Simulation summary

1. Ba2NiGe (R3m), (11-20) surface, 6.4 Å film: WC (remark: doubtful: it includes the strain energy of another functional's geometry) surface energy per unit area 0.77 J/m²
2. LaRu2P2(101) surface (No. 139), 11.3 Å slab: vdW-DF-cx (remark: doubtful: it includes the strain energy of another functional's geometry) surface energy per unit area 1.96 J/m²
3. BaIr4Si4(001) surface (No. 87), 4.1 Å slab: SevenNet-l3i5 (machine-learned potential) surface energy per unit area 1.24 J/m²
4. HfMn2(10-10) surface (No. 194), 8.4 Å slab: PBEsol surface energy per unit area 2.87 J/m²
5. WCoPt(110) surface (No. 44), 10.9 Å slab: HSE06 (remark: doubtful: it includes the strain energy of another functional's geometry) surface energy per unit area 2.53 J/m²
6. W5Mo7(100) surface (No. 12), 20.0 Å slab: PBEsol surface energy per unit area 3.33 J/m²
7. Pt2Ni2Cu5Al(100) surface (No. 5), 4.2 Å slab: HSE06 (remark: doubtful: it includes the strain energy of another functional's geometry) surface energy per unit area 1.52 J/m²
8. ScHf2Zr3N6(010) surface (No. 12), 4.8 Å slab: r2SCAN+SOC (remark: doubtful: it includes the strain energy of another functional's geometry) surface energy per unit area 3.23 J/m²
9. Sr2IrGe (Amm2), (110) surface, 9.5 Å film: r2SCAN+SOC (remark: doubtful: it includes the strain energy of another functional's geometry) surface energy per unit area 0.80 J/m²
10. Mg2GeO4(010) surface (No. 55), 13.5 Å slab: HISS (remark: doubtful: it includes the strain energy of another functional's geometry) surface energy per unit area 1.42 J/m²
11. LiMgBN2(100) surface (No. 119), 15.1 Å slab: LDA (remark: doubtful: it includes the strain energy of another functional's geometry) surface energy per unit area 0.82 J/m²
12. YSc2Al6(10-10) surface (No. 191), 6.7 Å slab: PET-OMat-S (machine-learned potential) surface energy per unit area 1.17 J/m²